Al3GaAs3Sb (P3m1, no. 156)
functional: PBEsol
shear modulus (Hill average): 35.24 GPa
Young's modulus (Hill average): 89.55 GPa
elastic constant C11: 116.5 GPa
elastic constant C12: 43.30 GPa
elastic constant C13: 31.92 GPa
elastic constant C33: 138.6 GPa

PoSe3 (Im-3m, no. 229)
functional: r2SCAN
remark: doubtful: the k-mesh, or the interpolation on it, may be too coarse
density of states within about 0.4 eV of the Fermi level: 0.419 states/eV per atom

Co4Pt5Zn (P4/mmm), (110) surface, 3.8 Å film
functional: HSE06
calculated band gap: 0.00 eV

intermetallic Ni7Cu5 (Pmm2, no. 25), Al substitutional on Ni (site 3 of 5), 1-in-21 replacement
functional: r2SCAN
lattice constant a: 2.485 Å
lattice constant b: 7.491 Å
lattice constant c: 7.044 Å
mean distance from the doped site to its 12 nearest neighbours: 2.511 Å
change in volume per atom: 0.605 %

orthorhombic FeSi2, Cd substitutional on Si (site 2 of 2), 6.25% Cd doping
functional: r²SCAN+rVV10
net spin moment of the cell: 2 μB
largest spin moment on one atom: 1.342 μB

intermetallic La6Rh2CoAu (R3, no. 146), neutral La vacancy (site 1 of 2), 30-atom cell, μ_i = μ_i(pure element)
functional: HSE06
remark: doubtful: it includes the strain energy of another functional's geometry
formation energy: 0.95 eV

zirconium titanium nitride Zr2TiN2 (C2/m, no. 12), neutral Ti-on-Zr antisite defect (4-fold site), 30-atom cell, μ_i = μ_i(pure element)
functional: PBEsol
formation energy: 0.20 eV

AmOCl (P4/nmm, no. 129), Br substitutional on Cl, 1-in-8 replacement
functional: r2SCAN
remark: doubtful: the cell isn't fully relaxed
substitution energy: 0.56 eV

Cs2SeTe2 (Cmc2_1, no. 36)
functional: PBEsol
volume: 40.7 Å³/atom

gold chloride AuCl (I4_1/amd, no. 141), I substitutional on Cl, 25% I doping
functional: HSE06
lattice constant a: 7.331 Å
lattice constant c: 9.375 Å
mean distance from the doped site to its 2 nearest neighbours: 2.544 Å
change in volume per atom: 10.11 %

intermetallic Co3PtPd2(1 0 0) surface (C2/m, no. 12), 5.5 Å thick film
functional: r²SCAN+rVV10
net magnetic moment: 1.21 μB/atom

intermetallic Nb4Mo3Cr(1 1 0) surface (P4/mmm, no. 123), 4.5 Å thick film
functional: PBEsol
calculated band gap: 0.00 eV

intermetallic CrCo8 (I4/mmm, no. 139), Rh substitutional on Co (next to 11 Co and 1 Cr), 1-in-24 replacement
functional: r2SCAN
remark: doubtful: the cells may be in different spin or electronic states, so their differences needn't come from the stated change
density of states within about 0.4 eV of the Fermi level: 0.892 states/eV per atom
spin polarisation near the Fermi level: -49.63 %
net spin moment of the cell: 37.53 μB
largest spin moment on one atom: 2.946 μB

intermetallic CaRhSn2(0 0 1) surface (Cmcm, no. 63), 3.7 Å thick film
functional: LDA
work function: 4.20 eV

plutonium antimonide PuSb (Fm-3m, no. 225), (0 0 1) surface, 15.4 Å thick film
functional: PBEsol
mean distance to the nearest neighbour: 3.052 Å
distance between the film's outermost nuclei: 12.51 Å
shortest distance between two atoms: 3.019 Å

NaH2I (P2_1/m, no. 11), Br substitutional on I, 1-in-8 replacement
functional: SevenNet-0+D3(BJ) (machine-learned potential)
substitution energy: -0.47 eV

FeCo6Pd2 (C2/m)
functional: PBEsol
net magnetic moment: 1.49 μB/atom

barium zinc chromium oxide BaZnCr2O8 (R-3, no. 148), neutral Zn vacancy, 48-atom host supercell
functional: r2SCAN
net spin moment of the cell: 2 μB
largest spin moment on one atom: 0.111 μB

Zr5N5O2 (C2/m, no. 12), neutral N vacancy (4-fold site), 36-atom cell, μ_i = μ_i(pure element)
functional: r2SCAN
formation energy: 3.72 eV

intermetallic SrAgIn2 (Cmcm, no. 63), neutral Ag-on-In antisite defect, 32-atom cell, μ_i = μ_i(pure element)
functional: optB88-vdW
remark: doubtful: it includes the strain energy of another functional's geometry
formation energy: 0.28 eV

intermetallic AgCu (P4/mmm, no. 123)
functional: SevenNet-l3i5 (machine-learned potential)
volume: 15.0 Å³/atom

scandium aluminum silicide ScAl2Si2 (P-3m1, no. 164), Mn substitutional on Sc, 16.7% Mn doping
functional: BEEF-vdW
spin polarisation near the Fermi level: -7.12 %
net spin moment of the cell: 4.07 μB
largest spin moment on one atom: 3.779 μB

Ba4SbSe2Br (I4/mmm, no. 139), neutral Br vacancy, 32-atom host supercell
functional: HSE06
calculated widest gap near the Fermi level: 0.876 eV
calculated gap between filled and empty levels: 0.876 eV
net spin moment of the cell: 1 μB
largest spin moment on one atom: 0.014 μB

SrAu3Ga (P4/nmm)
functional: r2SCAN
formation energy: -0.62 eV/atom